Calculated properties

bare Si0.5Ge0.5(100) in the p(2×2) buckled-dimer reconstruction, C atom (in CH3; bonded to 3 H, and to Si of the surface) of reacted Pt(MeCp)Me3 (split into C8H13Pt (on Ge and Si) and CH3 (on Si)), surface coverage 0.82 nm⁻² / PBEsol ΔSCF on r²SCAN+rVV10 geometries (remark: its lab check passed, but had no case like this; one random arrangement of the alloy; other products may be lower) / C 1s core-level binding energy (CLBE, from the surface's pre-adsorption vacuum level, aligned to one measured peak): 288.76 eV
amorphous In-Ga-Zn oxide (In:Ga:Zn = 1:4:1), In atom (bonded to 5 O at 2.04 to 2.29 Å), defect-free, quenched sample 4 / HSE06 on r²SCAN geometries (remark: such values missed their lab check, which had only other elements; a learned potential made the glass) / ¹¹⁵In NMR quadrupolar coupling parameter C_Q: -351 MHz
CaMgSi2O6 with an amorphous structure, reaction Ca-O + H2 → Ca-H + H-O of one molecule with one Ca-O bond, one reaction site selected for a low transition state, bond length 2.31 Å, 6 O on the attacked Ca, 1 Si and 2 Ca on the leaving O, angles to that bond at O of 108° and 132° / PBE0-D3(BJ) on r²SCAN+rVV10 geometries (remark: a learned potential made the glass) / computed HOMO–LUMO gap at Γ of the initial molecule-free cell: 6.39 eV / computed cell bandgap at the Γ point with the molecule adjacent, prior to reaction: 6.47 eV
ZnGaInO4 (space group P2/m, No. 10), fluorine at an interstitial site, Ga and Zn ordered in rows, charge +2, spin 3/2, about Cs symmetry, nucleus: In with 6 O at 2.14 to 2.25 Å, 7.38 Å from the atom with the most spin, mean of 2 alike / DD-PBE0 on HSE06 geometries (remark: the isotropic part lacks core polarization) / indium-115 isotropic HFC constant: -4.09 MHz / ¹¹⁵In dipolar hyperfine coupling T (A∥ = A_iso + 2T): 0.06 MHz
amorphous InGaO_x (In/Ga = 1/1), In atom (bonded to 6 O; 3.79 Å from the defect) at an O vacancy with one H 2.1 Å away (charge -1; as H on metal; the missing O was bonded to 2 In and 1 Ga; the metals nearest to the vacant site are Ga at 1.6 Å, In at 2.0 Å, In at 2.2 Å, In at 3.7 Å and Ga at 3.7 Å) / r2SCAN (remark: not checked against measurements; a learned potential made the glass; it may ionize in a larger cell; metals trap two of the electrons, and in HSE06 such forms are almost never as stable as charge +1; without the cell's charged background, about 0.2 eV higher per unit of positive charge; with the core hole its sign may differ) / In 1s binding energy shift in the initial-state approximation, relative to the In mean in the pristine film: 0.03 eV / In 1s binding energy shift in the initial-state approximation, relative to the same atom without the defect: -0.10 eV
gaseous AlMePh, name: methyl(phenyl)aluminium / binary-encounter-Bethe (BEB) theory on G0W0 levels//ωB97X-D3(BJ) (remark: not checked against measurements) / total cross section for ionization by electron impact at 8 eV: 0.128 Å² / total cross section for ionization by electron impact at 10 eV: 0.833 Å² / total cross section for ionization by electron impact at 12 eV: 2.14 Å² / total cross section for ionization by electron impact at 15 eV: 4.77 Å² / total cross section for ionization by electron impact at 20 eV: 9.56 Å² / total cross section for ionization by electron impact at 30 eV: 16.0 Å²
TaC (space group Fm-3m, No. 225), freestanding (110) thin film (t = 0.47 nm), 3-atomic-layer-thick film / RPBE on rescaled r²SCAN geometries / largest local magnetic moment on any atom: 0.18 Bohr magnetons / algebraically smallest magnetic moment on any atom (largest moment defined as positive): -0.02 Bohr magnetons / summed site magnetic moments Σm_i per 6-atom cell: 0.32 Bohr magnetons
reaction AlH3(N(CH3)3)* → AlH3* + N(CH3)3* on Al-terminated γ-TiAl(110) precovered with 8.8 CH3 per nm², A = 1.37 nm² / harmonic transition-state theory on r²SCAN+rVV10//rev-vdW-DF2 (remark: the same calculation in rev-vdW-DF2 missed its lab check on clean surfaces' barriers; the surface itself rearranges; the layer rearranges into a lower form than its reference; it may split as it lands; counts from the reactant's rearranged layer; the search may have missed a lower arrangement of the layer; may include a further rebuilding of the surface; the layer is metastable; only an estimate, as no saddle converged; the slab's lower magnetic state isn't used; may be too fast, as any rise to the separated fragments isn't counted) / lg(k_fwd/s⁻¹) at 200 °C: 6.3 / lg(k_fwd/s⁻¹) at 300 °C: 7.7 / lg(k_fwd/s⁻¹) at 400 °C: 8.7